Simulation summary

LDA gives a thin film exposing the (001) face of Sn (around 9 angstroms thick, outermost tin swapped out for silicon) a work function of 4.21 eV.
HSE06@PBE gives a sheet of SnGeC2 an electron affinity (EA) of 2.54 eV.
PBE+D3(BJ) gives a neutral S self-interstitial (S$_{i}$) in 1T-HfS$_{2}$ (-1% biaxial strain in the (0001) plane, 27-atom supercell) a largest displacement of a host atom of 1.048 Å.
GGA-PBEsol predicts that the (10-10) surface of wurtzite InN (P63mc) (12.3 Å film) has a mean nearest-neighbor separation of 2.104 Å, a slab thickness between the outermost nuclei of 10.21 Å and a shortest nearest-neighbor distance of 2.034 Å.
GLLB-SC predicts that demicheleite-(I) (BiIS) has a CBM effective mass of 0.41 mₑ.
When OZn (P63mc) is measured, the ionisation energy is 7.7 eV (hole-blocking layer, quoted as HOMO level). GGA-PBE predicts that a (100)-oriented surface of BCT-OZn (5.6 Å thick film) has an E$_{vac}$ − E$_{VBM}$ of 5.42 eV.
PW91 gives a neutral In vacancy (site 2 of 2) in ScIn2GaO6 (R3) (40-atom cell) a net spin magnetization integrated over the cell of 3 Bohr magnetons and a maximum local spin moment of 0.449 Bohr magnetons.
PET-OMAD-S (machine-learned potential) predicts that a (110)-oriented surface of F$_{6}$NaRbTi (F$\bar{4}$3m) (6.0 Å thick film) has a surface energy of 0.28 J/m2.
PBEsol+D3(BJ) gives a (11$\bar{2}$0)-oriented surface of GaInO$_{4}$Zn (R3m) (6.6 Å thick film) an electron affinity (EA) of 4.69 eV.
r2SCAN+rVV10 gives a sheet of HfTiSSe3 (Pm) (1 layer) an electron affinity (EA) of 5.46 eV.
SevenNet-0 (machine-learned potential) gives a (11$\bar{2}$0)-oriented surface of ordered Si$_{0.5}$Sn$_{0.5}$ (P3m1) (6.4 Å thick hydrogen-passivated film) a surface energy γ relative to the bulk crystal and gas-phase H$_{2}$ of 0.092 J/m2.
HSE gives a (11$\bar{2}$0)-oriented surface of Ba$_{2}$S$_{6}$ScTa (R$\bar{3}$) (10.6 Å thick film) an electron affinity (EA) of 4.71 eV.
r²SCAN predicts that a (001) film of LuN (about 10 Å thick) has an electron affinity (EA) of 2.72 eV.
rSCAN gives I at the Te position (I$_{Te}$) in rock-salt SrTe (Fm$\bar{3}$m) (1/16 substitution) (remark: doubtful: it includes the strain energy of another functional's geometry) a substitution energy of 0.87 eV.
GGA-PBEsol predicts that a (101) film of Th2Al (about 9 Å thick, with Au for the outermost Al) has a work function of 3.34 eV.
LDA gives the (010) surface of TaNbAsP (Imm2) (5.1 Å film) (remark: doubtful: the cell's symmetry or starting geometry may have kept it from a lower structure) a work function of 4.72 eV.
LDA gives a (001)-oriented surface of NaCl-type BrLi (8.1 Å thick film) an electron affinity (EA) of 1.84 eV.
MACE-MPA-0 (machine-learned potential) predicts that ordered Hf$_{0.75}$Zr$_{0.25}$Al$_{3}$ (Amm2) has an average volume per atom of 17.0 Å³ per atom.
r²SCAN gives a neutral In vacancy (site 2 of 2) in In2AlN3 (P3m1) (24-atom cell, from the pure elements) a defect formation energy of 5.72 eV.
PBE+D3 predicts that tetragonal CeCu₂SiGe (I4mm) has a magnetization M of 0.06 μB per atom.
r²SCAN predicts that a (010) film of LaNiC2 (about 9 Å thick (on the ordered crystal's own axes)) has an average DOS within approximately ±0.2 eV of the Fermi level of 0.457 states/eV per atom.
r2SCAN+D4 predicts that Ga$_{3}$Se$_{5}$TeTl$_{3}$ (Cm) has an average volume per atom of 28.9 Å³ per atom.
GGA-PBE predicts that the (010) surface of BiSbSeTe2 (Cm) (8.5 Å film) (remark: doubtful: it includes the strain energy of another functional's geometry) has a surface energy of 0.34 J/m2.
GGA-PBEsol predicts that a (001)-oriented surface of zincospiroffite (O$_{8}$Te$_{3}$Zn$_{2}$) (5.8 Å thick film) has a surface energy of 0.42 J/m2.